DFT results

r2SCAN+rVV10 gives K2CaZrSe4 (P2/m) a K a-axis RMS displacement at 298 K of 0.133 Å, a √⟨u_b²⟩ of K at 298 K of 0.129 Å, a root-mean-square displacement of potassium along the c axis at 298 K of 0.121 Å, a Ca a-axis RMS displacement at 298 K of 0.094 Å, a √⟨u_b²⟩ of Ca at 298 K of 0.096 Å and a root-mean-square displacement of calcium along the c axis at 298 K of 0.106 Å.
r2SCAN gives BaP3Pt2 (P21/c) (at a temperature of 600 K) a cubic anharmonicity of the forces at classical thermal amplitudes as a percentage of the harmonic term of 22, a percentage share of four-phonon interactions in the scattering of heat-conducting phonons of 13 and a percentage of κ_lat carried by phonon coherences of 16.
r2SCAN gives CuDy2O14S2Te2 (P-1) an rms vibrational amplitude of dysprosium along a single axis at T = 0 K of 0.032 Å, an rms vibrational amplitude of copper along a single axis at T = 0 K of 0.041 Å, an rms vibrational amplitude of tellurium along a single axis at T = 0 K of 0.034 Å, an rms vibrational amplitude of sulfur along a single axis at T = 0 K of 0.041 Å and an rms vibrational amplitude of oxygen along a single axis at T = 0 K of 0.060 Å.
HSE06 with spin–orbit coupling gives conduction electrons in silver bismuth ditelluride (R-3m) a Seebeck coefficient at 900 K and a carrier concentration of 1e+18 cm⁻³ of 21 uV/K, a Seebeck coefficient at 900 K and a carrier concentration of 1e+19 cm⁻³ of 2 uV/K, a Seebeck coefficient at 900 K and a carrier concentration of 1e+20 cm⁻³ of -133 uV/K and a Seebeck coefficient at 900 K and a carrier concentration of 1e+21 cm⁻³ of -106 uV/K.